Computed values

α-Al2O3 [R-3c], Br on O's site, net spin 1 μB at charge +2 and 0 μB at charge +1, in a metastable form at charge +1
functional: DD-r2SCAN
remark: one charge is never the lowest (negative U); such values missed their lab check
relaxation energy (charge +2, from the geometry of charge +1): 1.42 eV
Huang Rhys factor (charge +2, from the geometry of charge +1): 25
effective phonon energy (charge +2, along the +2/+1 configuration coordinate): 49 meV
relaxation energy (charge +1, from the geometry of charge +2): 1.59 eV
Huang Rhys factor (charge +1, from the geometry of charge +2): 26
effective phonon energy (charge +1, along the +2/+1 configuration coordinate): 53 meV

the reaction SiIN(C(CH3)(NCH3))(CH3)* → Me-amd* + SiI* on Si-terminated CoSi2(111), Me-amd: N,N'-dimethylacetamidinate
functional: RPBE//rev-vdW-DF2
remark: not checked against measurements
reaction energy (each species adsorbed separately): -0.03 eV

amorphous oxide of Ga and Zn in the atomic ratio 1:1, hydroxyl's O at interstitial H (charge +1)
functional: LAK on r2SCAN geometries
remark: such values missed their lab check; a learned potential made the glass; some sites include a lasting rearrangement of the glass
size of the quadrupole coupling C_Q of ¹⁷O (mean over 7 sites): 5.78 MHz
size of the quadrupole coupling C_Q of ¹⁷O (lowest of 7 sites): 4.23 MHz
size of the quadrupole coupling C_Q of ¹⁷O (highest of 7 sites): 7.04 MHz
scatter (1σ) of the size of the quadrupole coupling C_Q of ¹⁷O (over 7 sites): 0.99 MHz

amorphous oxide of In and Ga in the atomic ratio 1:1, O atom (bonded to 2 In and 1 Ga; 2.49 Å from the defect) at an O vacancy holding one H (charge +1; as H on metal; the missing O was bonded to 2 In and 2 Ga; nearest metals In at 2.2 Å, Ga at 2.4 Å, Ga at 2.4 Å, In at 2.8 Å and Ga at 3.4 Å)
functional: r2SCAN meta-GGA
remark: not checked against measurements; a learned potential made the glass; without the cell's charged background, about 0.2 eV higher per unit of positive charge; with the core hole its sign may differ
initial-state O 1s binding-energy shift (relative to its element's mean in the defect-free film): 0.28 eV
initial-state O 1s binding-energy shift (relative to the same atom without the defect): 0.13 eV

the gas-phase dissociative ionization e⁻ + Sn(NMe2) → Sn⁺ + NMe2 + 2 e⁻
functional: CCSD(T)//ωB97X-D3(BJ)
remark: not checked against measurements
thermochemical threshold energy at 0 K: 9.71 eV

gaseous IrOCl4⁻, triplet, anion of: tetrachlorooxoiridium
functional: ωB97X-D3(BJ)
Hirshfeld charge on the Ir atom: 0.39 e
Hirshfeld charge on the O atom: -0.19 e
Hirshfeld charge on each Cl atom: -0.30 e
Hirshfeld spin population on the Ir atom: 0.96
Hirshfeld spin population on the O atom: 0.85
Hirshfeld spin population on each Cl atom: 0.05

TaAs [I41md], free-standing 1.12 nm thick (112) film, 10 atomic layers, unlike faces with the top one Ta-terminated
functional: RPBE on rescaled r2SCAN geometries
remark: functionals differ widely on its moments
density of states at the Fermi level: 0.662 states/(eV atom)

the gas-phase ion-pair formation e⁻ + GeClI2 → GeI2⁺ + Cl⁻ + e⁻
functional: CCSD(T)//ωB97X-D3(BJ)
remark: not checked against measurements
thermochemical threshold energy at 0 K: 7.57 eV